Calculations on a 2-atom In cluster on Rh(111) (lowest form found, unreacted with the surface) with RPBE (remark: the same calculation in r2SCAN+rVV10 missed its lab check) yield an Eb/n relative to isolated adatoms (positive = attractive) of 0.01 eV, an E_(N−1) + E1 − EN (adsorbed clusters and isolated adatom) of 0.01 eV and a binding energy per atom relative to free atoms (positive = bound) of 2.88 eV. With r²SCAN, we obtain for Hf on Si's site near the interface of SiO2 on the polar faces of 4H-SiC (2.5 Å into the amorphous SiO2 from interface 2, the C face, (000-1), of 4H-SiC against SiO2, at a site bonded to 1 C + 3 O) (remark: one site in one model; shallow levels aren't counted; includes a wider rearrangement of the stack; its rebonding leaves an atom further out short of a bond) a thermodynamically stable charge state with EF at the 4H-SiC valence band maximum of 1 e and an equilibrium defect charge with EF aligned to the bottom of the conduction band of 4H-SiC of -2 e.